Computed values

Crystal	Space group	System	Method	Result
MnTaO2F4	P4/mmm	SL with (m, n) = (1, 1)	r²SCAN+rVV10	DOS near EF (about ±0.4 eV) 0.116 states/eV per atom; spin polarization ratio near the Fermi energy 52.44 %; maximum local spin moment 3.656 μ_B
CuSiAsTe	R3m	-	r2SCAN meta-GGA	DOS near EF (about ±0.4 eV) 0.266 states/eV per atom
RuHfGe	Pnma	-	DFT (PBEsol)	DOS near EF (about ±0.4 eV) 0.460 states/eV per atom
In2Cu2Mg4SrBa	P4mm	SL with (m, n) = (1, 1)	DFT (PBEsol)	DOS near EF (about ±0.4 eV) 0.651 states/eV per atom
TiAg3	Pmmn	-	DFT (PBEsol)	DOS near EF (about ±0.4 eV) 0.712 states/eV per atom
Ba3Ca3S5	C2/m	2 + 2 superlattice	DFT (PBEsol)	DOS near EF (about ±0.4 eV) 0.391 states/eV per atom
Rh2Ca2SiGeN2	P4mm	SL with (m, n) = (1, 1)	HSE06 hybrid DFT	DOS near EF (about ±0.4 eV) 0.143 states/eV per atom
SnNiSr	C2/m	-	DFT-LDA	DOS near EF (about ±0.4 eV) 0.552 states/eV per atom
hcp lutetium	-	-	HSE06 hybrid DFT	DOS near EF (about ±0.4 eV) 1.350 states/eV per atom
PbSnPt10	Pmmm	SL with (m, n) = (1, 1)	HSE06 hybrid DFT	DOS near EF (about ±0.4 eV) 0.623 states/eV per atom
PtTaSe4	P-3m1	SL with (m, n) = (2, 2)	DFT-LDA	DOS near EF (about ±0.4 eV) 0.351 states/eV per atom
beta-molybdenum digermanide	I4/mmm	-	HSE06 hybrid DFT	DOS near EF (about ±0.4 eV) 0.106 states/eV per atom
PdRuGd	Imma	-	r2SCAN meta-GGA	DOS near EF (about ±0.4 eV) 0.644 states/eV per atom; spin polarization ratio near the Fermi energy 7.24 %; maximum local spin moment 6.882 μ_B
gamma-titanium aluminide	P4/mmm	-	r²SCAN+SOC	DOS near EF (about ±0.4 eV) 0.813 states/eV per atom
GaNi4FeMnSi	P4/mmm	SL with (m, n) = (1, 1)	DFT (PBEsol)	DOS near EF (about ±0.4 eV) 0.762 states/eV per atom; spin polarization ratio near the Fermi energy -38.12 %; maximum local spin moment 3.209 μ_B
Bi4Co2YLa	P4/nmm	SL with (m, n) = (2, 2)	EV93	DOS near EF (about ±0.4 eV) 0.593 states/eV per atom; spin polarization ratio near the Fermi energy -10.42 %; maximum local spin moment 1.019 μ_B